compound & symmetry & system & method & calculated smallest direct gap [eV] \\
\hline
MgCu2Se2(10-11) & No. 166 & slab thickness = 10.0 Å & DFT-PBEsol & 0.520 \\